First-principles data

At the DFT (r2SCAN) level, monoclinic La4C3Br2 (C2/m) shows a magnetization M of 0.0 μB per atom.

According to HSE06, intrinsic part, bands filled at 300 K, orthorhombic Pd2PtH2 (Imm2) has a spin-Hall conductivity (SHC) at the HSE06 level of 443 ħ/e S/cm and a σSH (HSE06, spin ∥ spin current) of 271 ħ/e S/cm.

At the r2SCAN+rVV10 level, tetragonal Tl4BaI6 (I4/mmm) shows a formation enthalpy of -1.1 eV/atom.

According to DFT (r2SCAN), orthorhombic SrGaAl (Pnma) has a formation enthalpy of -0.4 eV/atom.

According to r2SCAN+rVV10, rhombohedral InSb2Te (R-3m) has a mean atomic volume of 29 Å3/atom.

At the r2SCAN+rVV10 level, copper(I) bromide-IV (P4/nmm) shows a CBM effective mass of 0.27 m₀. In experiments on CuBr (zincblende, F-43m), the electron mass is 0.2 m_e.

According to r2SCAN+rVV10, from the Fermi surface, hexagonal Ca2Zn2I (P63/mmc) has a mean plasma frequency of 3.62 eV.

According to DFT (r2SCAN), orthorhombic CaPtAl2 (Cmcm) has a formation enthalpy of -0.9 eV/atom.

At the DFT (r2SCAN) level, VRh3 (Pm-3m) shows a magnetization M of 0.0 μB per atom.

At the r2SCAN, for one domain at 0 K level, orthorhombic Ca4Si3O9(OH)2 (Ama2) shows a magnitude of the longitudinal piezoelectric coefficient d33 along c of 2.7 pC/N.

At the DFT (r2SCAN) level, tetragonal YRhH (P4/mmm) shows a magnetization M of 0.0 μB per atom.

At the DFT (r2SCAN) level, monoclinic RbVMoO6 (Cc) shows a mass density of 4.19 g/cc, an E_compound − E_competing phases of 12 meV per atom and an atomization energy per atom of 5.46 eV/atom.

At the hybrid DFT (HSE06) level, rhombohedral LuScS3 (R3c) shows a calculated minimum direct energy gap of 3.14 eV.

According to DFT (r2SCAN), orthorhombic HfTaN3 (Pmm2) has a mean atomic volume of 11 Å3/atom.

At the r2SCAN+rVV10 level, monoclinic Sr6Pb2SnSe9 (Cm) shows a magnetization M of 0.0 μB per atom.

According to DFT (PBE), rhombohedral NaVWO6 (R3) has a mass density of 5.24 g/cc, an E_compound − E_competing phases of 84 meV per atom and an atomization energy per atom of 5.91 eV/atom.

At the DFT (r2SCAN) level, hexagonal LaPd6B2 (P6/mmm) shows a mean atomic volume of 17 Å3/atom.

At the DFT (r2SCAN) level, CsKCl2F2 (I4mm) shows a formation enthalpy of -2.0 eV/atom.

According to DFT (r2SCAN), LiAl7Si2N10 (Pca21) has a mean atomic volume of 10 Å3/atom.

According to HSE06+D3, CuTe2I (P21/c) has a formation enthalpy of -0.1 eV/atom.

According to DFT (r2SCAN), rhombohedral Hf3TaC4 (R-3m) has a mean atomic volume of 12 Å3/atom.

According to DFT (r2SCAN), monoclinic BaGaH5 (P21) has a mass density of 4.19 g/cc, an E_compound − E_competing phases of 53 meV per atom and an atomization energy per atom of 2.65 eV/atom.

At the linear response in r2SCAN level, rhombohedral Sc4Se3S (R-3m) shows a total EPC strength of 0.63.

At the DFT (r2SCAN) level, hexagonal Ba3Nb8O21 (P63/mcm) (remark: the magnetic order is undecided) shows a magnetization M of 0.1 μB per atom.